Relaxed structures from a DFT study of interstitial Ga at the Frank partial of interstitial type in Si (Fd-3m)

They can include metastable forms and reference structures, such as a clean host or a free molecule. Learned potentials proposed many of the starting structures, and made any amorphous part.

The defect in the dipole's cell (GaSi624, charge -1), relaxed in r2SCAN:
625
Lattice="20.0514 -20.3168 -0.0005 20.2121 20.3168 -0.0013 0 0 15.3992" pbc="T T T"
Si 25.354 -12.412 0.01
Si 25.364 -10.075 0.039
Si 18.645 -9.764 0.016
Si 14.115 -9.158 0.009
Si 20.892 -9.021 0.029
Si 14.128 -6.769 0.041
Si 29.934 -6.705 0.043
Si 18.798 9.018 0.031
Si 25.579 9.186 0.008
Si 21.046 9.77 0.013
Si 14.331 12.4 0.022
Si 27.648 -9.554 0.075
Si 27.644 -7.183 0.075
Si 20.911 -6.671 0.058
Si 23.188 -5.991 0.071
Si 16.361 -5.903 0.057
Si 29.954 -4.372 0.069
Si 23.227 -3.614 0.099
Si 16.37 -3.524 0.1
Si 25.509 -2.901 0.106
Si 11.796 -2.811 0.116
Si 18.642 -2.746 0.097
Si 25.314 -0.477 0.116
Si 18.652 -0.372 0.138
Si 20.9 0.373 0.102
Si 21.031 2.745 0.099
Si 27.853 2.925 0.092
Si 23.32 3.525 0.1
Si 16.451 3.601 0.119
Si 23.332 5.908 0.054
Si 16.496 5.977 0.084
Si 9.78 6.554 0.117
Si 18.775 6.667 0.063
Si 25.566 6.794 0.051
Si 12.047 7.128 0.102
Si 12.043 9.505 0.081
Si 14.322 10.054 0.05
Si 14.166 2.889 0.151
Si 9.76 4.159 0.167
Si 14.17 0.469 0.262
Si 11.911 -0.296 0.418
Si 27.435 0.498 0.436
Si 8.298 -1.34 1.477
Si 6.011 -1.137 1.607
Si 31.341 1.439 1.606
Si 5.955 1.124 1.665
Si 33.626 1.177 1.706
Si 22.08 18.349 1.747
Si 19.753 -19.149 1.772
Si 6.382 -4.764 1.847
Si 8.501 -3.633 1.844
Si 35.764 -1.925 1.807
Si 33.635 -1.089 1.77
Si 3.845 1.953 1.754
Si 37.821 1.979 1.761
Si 22.125 16.008 1.845
Si 19.933 19.157 1.774
Si 24.119 -16.065 1.876
Si 17.562 -15.997 1.86
Si 19.755 -15.21 1.869
Si 26.443 -13.259 1.937
Si 13.097 -13.171 1.886
Si 19.75 -12.881 1.904
Si 15.276 -12.214 1.901
Si 21.983 -12.16 1.918
Si 15.276 -9.861 1.931
Si 10.808 -9.558 1.902
Si 17.502 -9.019 1.945
Si 10.854 -7.184 1.892
Si 33.32 -4.726 1.913
Si 35.611 -4.236 1.884
Ga 29.461 -1.217 1.869
Si 31.216 3.743 1.877
Si 6.363 4.734 1.898
Si 33.333 4.828 1.862
Si 28.841 7.238 1.906
Si 22.195 9.032 1.941
Si 28.885 9.611 1.899
Si 24.421 9.897 1.927
Si 17.701 12.153 1.92
Si 24.428 12.252 1.891
Si 19.935 12.883 1.9
Si 26.611 13.229 1.872
Si 13.244 13.259 1.948
Si 19.931 15.215 1.865
Si 28.74 -10.452 2.011
Si 21.998 -9.83 1.951
Si 24.272 -9.217 1.965
Si 31.001 -7.531 2.015
Si 24.288 -6.864 1.986
Si 17.511 -6.661 1.978
Si 26.564 -6.248 1.992
Si 12.975 -6.025 1.971
Si 19.768 -5.897 1.987
Si 26.624 -3.862 2.008
Si 12.964 -3.591 2.031
Si 28.968 -3.562 2.03
Si 19.79 -3.536 2.018
Si 22.068 -2.815 2.021
Si 15.224 -2.737 2.037
Si 21.973 -0.437 2.028
Si 24.176 0.316 2.012
Si 24.476 2.712 2.028
Si 17.595 2.796 2.046
Si 19.884 3.526 2.024
Si 19.918 5.891 1.99
Si 26.726 6.052 1.985
Si 13.111 6.197 2.032
Si 22.181 6.669 1.973
Si 15.389 6.823 2.007
Si 8.696 7.487 2.028
Si 15.409 9.187 1.977
Si 17.684 9.817 1.954
Si 10.961 10.417 2.013
Si 17.56 0.419 2.097
Si 10.792 3.153 2.127
Si 26.761 3.608 2.073
Si 13.072 3.792 2.068
Si 15.297 -0.343 2.161
Si 10.873 0.717 2.42
Si 27.387 -0.167 2.7
Si 8.824 -0.07 3.338
Si 5.029 -1.925 3.554
Si 30.904 0.32 3.586
Si 7.152 1.594 3.585
Si 34.688 1.958 3.613
Si 20.76 -18.345 3.703
Si 32.446 -1.53 3.727
Si 2.874 -1.159 3.662
Si 36.833 -1.137 3.7
Si 2.845 1.153 3.678
Si 36.833 1.179 3.682
Si 18.919 18.355 3.702
Si 20.832 -16.003 3.79
Si 23.049 -15.267 3.804
Si 16.474 -15.223 3.792
Si 23.079 -12.955 3.841
Si 16.434 -12.902 3.824
Si 18.645 -12.105 3.835
Si 11.969 -10.191 3.83
Si 9.706 -6.533 3.808
Si 5.178 -4.214 3.763
Si 9.725 -4.146 3.792
Si 32.241 -3.853 3.839
Si 25.378 -0.622 3.793
Si 7.445 3.878 3.819
Si 34.519 4.249 3.786
Si 30.068 4.337 3.836
Si 30.029 6.674 3.83
Si 32.161 7.779 3.819
Si 27.74 10.263 3.826
Si 21.048 12.112 3.828
Si 27.783 12.624 3.802
Si 23.259 12.924 3.812
Si 16.61 12.959 3.841
Si 23.221 15.245 3.774
Si 16.636 15.274 3.806
Si 18.853 16.012 3.785
Si 25.358 -12.402 3.864
Si 25.372 -10.061 3.893
Si 18.643 -9.767 3.868
Si 27.655 -9.529 3.93
Si 14.128 -9.143 3.861
Si 20.887 -9.031 3.88
Si 27.651 -7.149 3.929
Si 14.136 -6.758 3.893
Si 20.902 -6.687 3.909
Si 23.174 -6.023 3.912
Si 16.37 -5.895 3.91
Si 23.207 -3.664 3.935
Si 25.481 -2.992 3.926
Si 21.042 2.744 3.948
Si 23.325 3.527 3.93
Si 23.336 5.911 3.898
Si 16.497 5.977 3.935
Si 18.776 6.667 3.913
Si 25.564 6.805 3.893
Si 18.798 9.019 3.881
Si 25.58 9.193 3.856
Si 12.042 9.507 3.939
Si 21.046 9.77 3.862
Si 14.322 10.054 3.901
Si 14.331 12.399 3.87
Si 29.931 -6.631 3.983
Si 29.955 -4.266 4.024
Si 16.381 -3.517 3.954
Si 11.796 -2.81 3.967
Si 18.657 -2.741 3.953
Si 18.697 -0.369 4.019
Si 20.967 0.371 3.999
Si 14.166 2.889 4.002
Si 28.071 3.044 4.031
Si 16.453 3.601 3.97
Si 9.758 4.16 4.018
Si 9.778 6.555 3.969
Si 12.045 7.13 3.955
Si 14.17 0.469 4.114
Si 11.91 -0.296 4.269
Si 28.723 0.719 4.321
Si 8.294 -1.339 5.326
Si 6.006 -1.136 5.457
Si 5.95 1.125 5.515
Si 31.648 1.487 5.519
Si 19.753 -19.146 5.629
Si 35.856 -1.952 5.631
Si 33.757 -1.099 5.598
Si 33.874 1.164 5.586
Si 3.84 1.953 5.605
Si 37.824 1.985 5.626
Si 22.079 18.352 5.598
Si 19.931 19.159 5.625
Si 24.118 -16.065 5.726
Si 17.568 -15.989 5.713
Si 19.762 -15.202 5.721
Si 13.108 -13.165 5.747
Si 10.855 -7.182 5.745
Si 6.381 -4.763 5.697
Si 35.626 -4.251 5.736
Si 8.5 -3.633 5.694
Si 6.362 4.735 5.748
Si 33.36 4.836 5.736
Si 24.427 12.253 5.741
Si 19.935 12.884 5.749
Si 26.61 13.23 5.722
Si 19.931 15.215 5.713
Si 22.124 16.011 5.693
Si 26.444 -13.258 5.788
Si 19.76 -12.871 5.756
Si 15.286 -12.208 5.758
Si 21.995 -12.145 5.77
Si 15.282 -9.855 5.785
Si 22.015 -9.81 5.802
Si 10.812 -9.555 5.755
Si 24.292 -9.183 5.819
Si 17.509 -9.01 5.798
Si 24.313 -6.818 5.84
Si 17.523 -6.65 5.831
Si 12.976 -6.024 5.822
Si 19.785 -5.881 5.839
Si 33.327 -4.722 5.759
Si 24.527 0.342 5.841
Si 24.522 2.751 5.835
Si 31.252 3.753 5.752
Si 19.92 5.89 5.838
Si 26.722 6.091 5.83
Si 22.183 6.667 5.82
Si 28.846 7.255 5.763
Si 22.196 9.03 5.789
Si 15.409 9.188 5.826
Si 28.887 9.623 5.759
Si 17.683 9.819 5.803
Si 24.421 9.898 5.777
Si 17.701 12.155 5.769
Si 13.249 13.263 5.794
Si 28.743 -10.447 5.861
Si 31.008 -7.537 5.888
Si 26.598 -6.192 5.855
Si 26.632 -3.775 5.873
Si 12.965 -3.591 5.881
Si 19.822 -3.515 5.869
Si 28.916 -3.117 5.925
Si 22.117 -2.795 5.866
Si 15.225 -2.737 5.886
Si 22.208 -0.414 5.878
Si 17.562 0.419 5.947
Si 17.6 2.795 5.895
Si 19.89 3.526 5.869
Si 26.761 3.67 5.899
Si 13.071 3.793 5.917
Si 13.11 6.197 5.883
Si 15.389 6.824 5.856
Si 8.695 7.492 5.878
Si 10.965 10.412 5.877
Si 15.298 -0.345 6.011
Si 10.791 3.152 5.976
Si 28.939 -0.639 6.302
Si 10.869 0.716 6.269
Si 8.82 -0.07 7.188
Si 30.953 0.128 7.277
Si 5.026 -1.924 7.405
Si 7.149 1.594 7.434
Si 32.579 -1.564 7.526
Si 2.871 -1.159 7.515
Si 2.842 1.154 7.533
Si 34.753 1.966 7.537
Si 20.758 -18.344 7.563
Si 20.835 -16.001 7.643
Si 5.176 -4.212 7.612
Si 9.723 -4.145 7.642
Si 36.847 -1.142 7.561
Si 36.882 1.172 7.575
Si 23.22 15.247 7.623
Si 18.859 16.009 7.639
Si 18.93 18.352 7.562
Si 23.051 -15.264 7.655
Si 16.491 -15.213 7.651
Si 23.083 -12.951 7.692
Si 16.447 -12.893 7.68
Si 25.363 -12.394 7.713
Si 18.657 -12.091 7.687
Si 11.957 -10.217 7.682
Si 25.378 -10.05 7.742
Si 18.657 -9.752 7.719
Si 14.119 -9.156 7.712
Si 20.905 -9.006 7.73
Si 14.134 -6.765 7.743
Si 9.704 -6.532 7.659
Si 32.248 -3.854 7.68
Si 7.445 3.878 7.669
Si 29.984 4.203 7.678
Si 34.54 4.255 7.654
Si 23.339 5.906 7.743
Si 29.99 6.588 7.679
Si 25.563 6.812 7.748
Si 32.13 7.738 7.671
Si 18.798 9.019 7.728
Si 25.576 9.2 7.71
Si 21.045 9.772 7.709
Si 14.322 10.055 7.75
Si 27.737 10.269 7.682
Si 21.048 12.113 7.676
Si 14.334 12.401 7.718
Si 27.779 12.629 7.656
Si 23.257 12.928 7.66
Si 16.613 12.956 7.695
Si 16.642 15.27 7.663
Si 27.663 -9.518 7.779
Si 27.658 -7.133 7.783
Si 20.929 -6.655 7.76
Si 29.921 -6.547 7.801
Si 23.209 -5.968 7.769
Si 16.369 -5.896 7.759
Si 29.929 -4.136 7.84
Si 23.257 -3.591 7.796
Si 16.385 -3.517 7.801
Si 25.546 -2.88 7.812
Si 11.794 -2.811 7.816
Si 18.665 -2.739 7.797
Si 18.735 -0.367 7.84
Si 21.029 0.368 7.804
Si 21.059 2.744 7.786
Si 14.167 2.885 7.847
Si 27.914 2.857 7.83
Si 23.345 3.518 7.766
Si 16.452 3.601 7.815
Si 16.497 5.977 7.782
Si 9.779 6.556 7.817
Si 18.775 6.668 7.759
Si 12.047 7.126 7.808
Si 12.044 9.502 7.793
Si 25.564 -0.455 7.872
Si 9.758 4.16 7.867
Si 14.165 0.467 7.958
Si 11.906 -0.297 8.117
Si 27.816 0.334 8.127
Si 8.29 -1.338 9.176
Si 6.002 -1.136 9.309
Si 31.414 1.366 9.274
Si 5.949 1.124 9.366
Si 33.7 1.16 9.395
Si 19.771 -19.149 9.501
Si 6.379 -4.759 9.548
Si 8.498 -3.631 9.544
Si 35.856 -1.945 9.493
Si 33.755 -1.102 9.459
Si 3.841 1.954 9.458
Si 37.845 1.982 9.513
Si 22.127 16.008 9.546
Si 22.082 18.349 9.454
Si 19.936 19.157 9.486
Si 24.12 -16.064 9.576
Si 17.574 -15.991 9.571
Si 19.766 -15.201 9.575
Si 26.446 -13.255 9.636
Si 13.086 -13.196 9.592
Si 19.763 -12.87 9.608
Si 15.27 -12.224 9.605
Si 21.996 -12.143 9.62
Si 15.275 -9.868 9.633
Si 10.807 -9.564 9.604
Si 17.504 -9.016 9.646
Si 10.853 -7.187 9.593
Si 33.321 -4.728 9.607
Si 35.619 -4.245 9.584
Si 31.199 3.668 9.58
Si 6.364 4.737 9.597
Si 33.318 4.796 9.578
Si 28.839 7.23 9.612
Si 22.193 9.032 9.635
Si 28.884 9.606 9.604
Si 24.414 9.908 9.624
Si 17.705 12.151 9.62
Si 24.422 12.261 9.59
Si 19.938 12.882 9.6
Si 26.606 13.235 9.573
Si 13.25 13.261 9.642
Si 19.934 15.214 9.566
Si 28.743 -10.444 9.708
Si 22.016 -9.808 9.652
Si 24.291 -9.182 9.669
Si 30.998 -7.493 9.713
Si 24.312 -6.818 9.693
Si 17.52 -6.655 9.679
Si 26.593 -6.199 9.712
Si 12.974 -6.028 9.67
Si 19.782 -5.882 9.687
Si 26.628 -3.788 9.739
Si 12.964 -3.593 9.728
Si 19.816 -3.518 9.719
Si 22.105 -2.789 9.723
Si 15.225 -2.738 9.732
Si 17.6 2.795 9.737
Si 24.478 2.752 9.714
Si 19.891 3.525 9.708
Si 26.735 3.623 9.74
Si 19.918 5.89 9.683
Si 26.719 6.063 9.674
Si 13.115 6.185 9.727
Si 22.18 6.667 9.662
Si 15.39 6.822 9.704
Si 8.698 7.493 9.726
Si 15.412 9.187 9.674
Si 17.687 9.815 9.653
Si 10.958 10.439 9.708
Si 28.905 -3.139 9.822
Si 22.131 -0.411 9.756
Si 15.303 -0.344 9.846
Si 17.57 0.418 9.77
Si 24.401 0.352 9.771
Si 10.792 3.15 9.824
Si 13.073 3.785 9.764
Si 10.868 0.716 10.115
Si 28.813 -0.694 10.172
Si 8.823 -0.07 11.036
Si 30.849 0.09 11.13
Si 5.026 -1.924 11.26
Si 7.153 1.593 11.282
Si 20.772 -18.345 11.425
Si 32.523 -1.578 11.355
Si 2.87 -1.16 11.372
Si 36.836 -1.143 11.423
Si 2.853 1.152 11.39
Si 36.793 1.171 11.407
Si 34.633 1.938 11.359
Si 18.921 18.354 11.418
Si 20.839 -16.002 11.494
Si 23.053 -15.265 11.505
Si 16.469 -15.227 11.496
Si 23.083 -12.952 11.541
Si 16.433 -12.905 11.526
Si 18.645 -12.1 11.534
Si 11.953 -10.226 11.529
Si 9.703 -6.533 11.506
Si 5.177 -4.212 11.465
Si 9.723 -4.146 11.489
Si 32.24 -3.872 11.534
Si 7.446 3.877 11.517
Si 29.969 4.167 11.525
Si 34.511 4.235 11.497
Si 29.988 6.562 11.525
Si 32.122 7.727 11.517
Si 25.572 9.201 11.548
Si 27.735 10.265 11.524
Si 21.048 12.11 11.529
Si 27.779 12.626 11.501
Si 23.258 12.925 11.515
Si 16.614 12.956 11.542
Si 23.221 15.246 11.478
Si 16.639 15.271 11.509
Si 18.855 16.01 11.487
Si 25.362 -12.397 11.562
Si 25.376 -10.054 11.591
Si 18.649 -9.76 11.567
Si 27.661 -9.528 11.628
Si 14.114 -9.162 11.56
Si 20.898 -9.013 11.579
Si 27.655 -7.146 11.634
Si 14.13 -6.771 11.591
Si 20.92 -6.663 11.609
Si 23.198 -5.977 11.621
Si 16.364 -5.901 11.607
Si 23.238 -3.6 11.65
Si 16.377 -3.522 11.65
Si 18.654 -2.743 11.646
Si 21.029 2.75 11.641
Si 23.306 3.538 11.627
Si 23.324 5.919 11.594
Si 16.498 5.977 11.631
Si 18.777 6.666 11.609
Si 25.551 6.815 11.581
Si 12.049 7.118 11.642
Si 18.799 9.018 11.58
Si 12.047 9.491 11.615
Si 21.047 9.768 11.562
Si 14.324 10.051 11.596
Si 14.337 12.396 11.566
Si 29.919 -6.566 11.653
Si 29.926 -4.162 11.718
Si 25.523 -2.892 11.67
Si 11.794 -2.811 11.663
Si 25.489 -0.466 11.742
Si 18.684 -0.37 11.689
Si 20.949 0.376 11.658
Si 27.886 2.833 11.684
Si 14.168 2.886 11.697
Si 16.455 3.6 11.663
Si 9.759 4.157 11.715
Si 9.78 6.551 11.664
Si 14.167 0.467 11.8
Si 11.908 -0.297 11.96
Si 27.733 0.304 12.025
Si 8.299 -1.339 13.025
Si 6.012 -1.136 13.158
Si 5.962 1.124 13.218
Si 31.312 1.311 13.177
Si 19.735 -19.15 13.336
Si 35.808 -1.941 13.34
Si 33.691 -1.116 13.303
Si 33.614 1.148 13.252
Si 3.855 1.952 13.308
Si 37.798 1.976 13.338
Si 22.071 18.351 13.309
Si 19.921 19.156 13.343
Si 24.121 -16.065 13.426
Si 17.564 -15.997 13.413
Si 19.758 -15.207 13.42
Si 13.076 -13.204 13.44
Si 10.851 -7.188 13.44
Si 6.382 -4.763 13.397
Si 35.619 -4.248 13.431
Si 8.501 -3.633 13.393
Si 31.185 3.636 13.429
Si 6.364 4.732 13.446
Si 33.298 4.786 13.422
Si 28.883 9.606 13.447
Si 24.427 12.25 13.442
Si 26.609 13.23 13.422
Si 19.93 15.215 13.416
Si 22.123 16.01 13.397
Si 26.443 -13.263 13.484
Si 19.755 -12.876 13.454
Si 15.261 -12.231 13.452
Si 21.989 -12.152 13.467
Si 15.269 -9.874 13.481
Si 22.008 -9.817 13.5
Si 10.806 -9.564 13.45
Si 24.282 -9.195 13.517
Si 17.498 -9.022 13.494
Si 31.017 -7.575 13.522
Si 24.3 -6.833 13.543
Si 17.511 -6.661 13.528
Si 12.972 -6.029 13.519
Si 19.772 -5.891 13.536
Si 33.327 -4.736 13.459
Si 19.917 5.892 13.538
Si 26.702 6.085 13.508
Si 22.18 6.667 13.524
Si 28.836 7.23 13.451
Si 22.195 9.03 13.491
Si 15.41 9.187 13.525
Si 17.684 9.817 13.504
Si 24.421 9.894 13.478
Si 10.968 10.385 13.536
Si 17.701 12.154 13.472
Si 19.935 12.883 13.451
Si 13.251 13.251 13.489
Si 28.742 -10.46 13.554
Si 26.581 -6.222 13.559
Si 26.61 -3.816 13.586
Si 12.96 -3.594 13.577
Si 19.8 -3.527 13.569
Si 22.084 -2.798 13.574
Si 15.219 -2.74 13.581
Si 22.046 -0.419 13.587
Si 17.538 0.419 13.623
Si 24.28 0.356 13.58
Si 17.592 2.796 13.592
Si 24.446 2.756 13.559
Si 19.883 3.528 13.569
Si 26.697 3.664 13.561
Si 13.073 3.791 13.614
Si 13.112 6.196 13.578
Si 15.39 6.823 13.555
Si 8.695 7.482 13.574
Si 28.884 -3.177 13.696
Si 15.283 -0.345 13.698
Si 10.793 3.151 13.675
Si 10.876 0.715 13.966
Si 28.701 -0.704 14.135
Si 8.829 -0.072 14.888
Si 5.033 -1.926 15.105
Si 30.74 0.045 15.112
Si 7.16 1.593 15.136
Si 32.465 -1.579 15.218
Si 2.879 -1.159 15.215
Si 2.849 1.152 15.228
Si 36.774 1.17 15.248
Si 34.613 1.939 15.186
Si 20.765 -18.347 15.253
Si 20.832 -16.006 15.34
Si 16.47 -15.227 15.339
Si 5.178 -4.214 15.313
Si 9.725 -4.146 15.34
Si 36.793 -1.145 15.275
Si 34.514 4.238 15.331
Si 23.221 15.244 15.324
Si 18.851 16.012 15.338
Si 18.889 18.357 15.27
Si 23.047 -15.272 15.353
Si 23.075 -12.961 15.389
Si 16.432 -12.905 15.371
Si 18.643 -12.103 15.382
Si 11.954 -10.217 15.378
Si 9.705 -6.534 15.356
Si 32.235 -3.89 15.38
Si 7.448 3.878 15.369
Si 29.969 4.206 15.366
Si 29.989 6.587 15.37
Si 32.124 7.74 15.365
Si 27.738 10.261 15.373
Si 21.048 12.111 15.378
Si 27.782 12.623 15.35
Si 23.259 12.924 15.362
Si 16.609 12.961 15.395
Si 16.635 15.277 15.362
